formula & case & theory & remark & initial-state Ga 1s binding-energy shift (relative to its element's mean in the defect-free film) [eV] & initial-state Ga 1s binding-energy shift (relative to the same atom without the defect) [eV] \\
\hline
amorphous InGaZnO4 of low density (5.53 g/cm³) & Ga atom (bonded to 4 O; 3.53 Å from the defect) at an O vacancy (charge +2; the missing O was bonded to 3 In and 1 Zn; nearest metals In at 2.2 Å, In at 2.4 Å, In at 2.8 Å, In at 3.3 Å and Zn at 3.5 Å) & DFT (r2SCAN) & not checked against measurements; a learned potential made the glass; includes a lasting rearrangement of the glass; without the cell's charged background, about 0.2 eV higher per unit of positive charge; with the core hole its sign may differ & 0.23 & -0.01 \\
amorphous oxide of In and Ga in the atomic ratio 1:1 & Ga atom (bonded to 4 O; 3.29 Å from the defect) at an O vacancy holding one H (charge -1; as H on metal; the missing O was bonded to 2 In and 1 Ga; nearest metals Ga at 1.7 Å, In at 2.3 Å, In at 2.4 Å, Ga at 3.1 Å and In at 3.2 Å) & DFT (r2SCAN) & not checked against measurements; a learned potential made the glass; metals trap two of the electrons, and in HSE06 such forms are almost never as stable as charge +1; without the cell's charged background, about 0.2 eV higher per unit of positive charge; with the core hole its sign may differ & -0.56 & -0.28 \\
a-InGaZnO (In:Ga:Zn = 1:4:1) & Ga atom (bonded to 4 O; 2.77 Å from the defect) at an O vacancy holding one H (charge -1; as H on metal; the missing O was bonded to 1 In and 2 Ga; nearest metals Ga at 1.5 Å, In at 1.6 Å, Ga at 2.3 Å, Ga at 3.3 Å and Zn at 3.6 Å) & DFT (r2SCAN) & not checked against measurements; a learned potential made the glass; metals trap two of the electrons, and in HSE06 such forms are almost never as stable as charge +1; without the cell's charged background, about 0.2 eV higher per unit of positive charge; with the core hole its sign may differ & 0.23 & -0.02 \\
amorphous oxide of Ga and Zn in the atomic ratio 1:1 & Ga atom (bonded to 5 O; 3.74 Å from the defect) at an O vacancy (charge 0; the missing O was bonded to 1 Ga and 3 Zn; nearest metals Zn at 1.5 Å, Ga at 1.7 Å, Zn at 1.8 Å, Zn at 2.5 Å and Ga at 3.3 Å) & DFT (r2SCAN) & not checked against measurements; a learned potential made the glass; with the core hole its sign may differ & 0.14 & 0.04 \\
amorphous In-Ga-Zn oxide (In:Ga:Zn = 1:2:1) & Ga atom (bonded to 4 O; 3.06 Å from the defect) (the higher in shift of 2 such) at interstitial H (charge +1; as a hydroxyl; nearest metals Ga at 2.4 Å, Ga at 2.4 Å, Zn at 2.4 Å, Ga at 2.7 Å and Zn at 2.8 Å) & DFT (r2SCAN) & not checked against measurements; a learned potential made the glass; without the cell's charged background, about 0.2 eV higher per unit of positive charge; with the core hole its sign may differ & 0.08 & 0.17 \\
a-InGaZnO (In:Ga:Zn = 1:3:2) & Ga atom (bonded to 4 O; 3.93 Å from the defect) at an O vacancy holding one H (charge +1; as H on metal; the missing O was bonded to 2 Ga and 1 Zn; nearest metals Ga at 1.7 Å, Zn at 1.9 Å, Ga at 2.1 Å, Ga at 2.9 Å and In at 3.5 Å) & DFT (r2SCAN) & not checked against measurements; a learned potential made the glass; without the cell's charged background, about 0.2 eV higher per unit of positive charge; with the core hole its sign may differ & -0.02 & -0.03 \\
a-InGaZnO (In:Ga:Zn = 10:1:1) & Ga atom (bonded to 4 O; 3.38 Å from the defect) at an O vacancy holding two H (charge 0; as two H on metals; the missing O was bonded to 3 In; nearest metals In at 1.7 Å, In at 2.3 Å, In at 2.3 Å, In at 3.1 Å and In at 3.6 Å) & DFT (r2SCAN) & not checked against measurements; a learned potential made the glass; with the core hole its sign may differ & 0.31 & 0.00 \\
a-InGaZnO (In:Ga:Zn = 3:1:2) & Ga atom (bonded to 4 O; 3.89 Å from the defect) at interstitial H (charge -1; as a hydroxyl; nearest metals Ga at 2.4 Å, In at 2.6 Å, In at 2.7 Å, Zn at 3.3 Å and In at 3.6 Å) & DFT (r2SCAN) & not checked against measurements; a learned potential made the glass; it may ionize in a larger cell; metals trap two of the electrons, and in HSE06 such forms are almost never as stable as charge +1; without the cell's charged background, about 0.2 eV higher per unit of positive charge; with the core hole its sign may differ & 0.08 & -0.03 \\
amorphous In-Ga oxide (In:Ga = 2:1) & Ga atom (bonded to 4 O; 2.93 Å from the defect) at interstitial H (charge -1; as H on metal; nearest metals In at 1.9 Å, Ga at 2.4 Å, In at 2.6 Å, Ga at 2.9 Å and In at 3.0 Å) & DFT (r2SCAN) & not checked against measurements; a learned potential made the glass; usually not the lowest form at this charge; without the cell's charged background, about 0.2 eV higher per unit of positive charge; with the core hole its sign may differ & -0.04 & -0.02 \\
a-InGaZnO (In:Ga:Zn = 1:3:6) & Ga atom (bonded to 4 O; 3.08 Å from the defect) at an O vacancy (charge +2; the missing O was bonded to 1 Ga and 3 Zn; nearest metals Zn at 2.0 Å, Zn at 2.5 Å, Zn at 2.7 Å, Ga at 2.8 Å and Ga at 3.1 Å) & DFT (r2SCAN) & not checked against measurements; a learned potential made the glass; includes a lasting rearrangement of the glass; without the cell's charged background, about 0.2 eV higher per unit of positive charge; with the core hole its sign may differ & -0.12 & -0.40 \\
amorphous oxide of In and Ga in the atomic ratio 1:2 & Ga atom (bonded to 4 O; 3.28 Å from the defect) at an O vacancy holding one H (charge +1; as H on metal; the missing O was bonded to 4 In; nearest metals In at 2.1 Å, In at 2.2 Å, In at 2.3 Å, Ga at 3.3 Å and In at 3.6 Å) & DFT (r2SCAN) & not checked against measurements; a learned potential made the glass; without the cell's charged background, about 0.2 eV higher per unit of positive charge; with the core hole its sign may differ & 0.24 & 0.08 \\
amorphous In-Ga oxide (In:Ga = 3:1) & Ga atom (bonded to 4 O; 2.78 Å from the defect) at interstitial H (charge -1; as H on metal; nearest metals In at 1.8 Å, In at 2.0 Å, Ga at 2.8 Å, In at 3.0 Å and Ga at 3.1 Å) & DFT (r2SCAN) & not checked against measurements; a learned potential made the glass; usually not the lowest form at this charge; without the cell's charged background, about 0.2 eV higher per unit of positive charge; with the core hole its sign may differ & -0.30 & -0.18 \\
amorphous oxide of Ga and Zn in the atomic ratio 1:5 & Ga atom (bonded to 4 O; 3.82 Å from the defect) at an O vacancy holding two H (charge +2; as one H on metal and a hydroxyl; the missing O was bonded to 2 Ga and 1 Zn; nearest metals Ga at 1.4 Å, Zn at 1.9 Å, Ga at 2.3 Å, Zn at 3.6 Å and Zn at 3.6 Å) & DFT (r2SCAN) & not checked against measurements; a learned potential made the glass; includes a lasting rearrangement of the glass; without the cell's charged background, about 0.2 eV higher per unit of positive charge; with the core hole its sign may differ & 0.22 & -0.02 \\
a-InGaZnO (In:Ga:Zn = 5:1:6) & Ga atom (neighbours O at 1.85, 1.94, 2.05 and 2.10 Å; H at 1.59 Å; nearest metal Zn at 3.14 Å; 1.59 Å from the defect) at interstitial H (charge -1; as H on metal; nearest metals Ga at 1.6 Å, Ga at 2.4 Å, Zn at 2.4 Å, Zn at 2.9 Å and In at 3.2 Å) & DFT (r2SCAN) & not checked against measurements; a learned potential made the glass; usually not the lowest form at this charge; without the cell's charged background, about 0.2 eV higher per unit of positive charge; with the core hole its sign may differ & -0.18 & -0.29 \\
a-InGaZnO (In:Ga:Zn = 2:2:1) & Ga atom (bonded to 5 O; 2.65 Å from the defect) at interstitial H (charge +1; as a hydroxyl; nearest metals Ga at 2.2 Å, Ga at 2.5 Å, Ga at 2.7 Å, In at 2.8 Å and Ga at 3.3 Å) & DFT (r2SCAN) & not checked against measurements; a learned potential made the glass; without the cell's charged background, about 0.2 eV higher per unit of positive charge; with the core hole its sign may differ & 0.03 & 0.09 \\
amorphous In-Ga oxide (In:Ga = 1:5) & Ga atom (bonded to 4 O; 2.46 Å from the defect) at interstitial H (charge +1; as a hydroxyl; nearest metals Ga at 2.5 Å, Ga at 2.5 Å, Ga at 2.7 Å, Ga at 2.8 Å and Ga at 3.1 Å) & DFT (r2SCAN) & not checked against measurements; a learned potential made the glass; without the cell's charged background, about 0.2 eV higher per unit of positive charge; with the core hole its sign may differ & 0.13 & 0.27 \\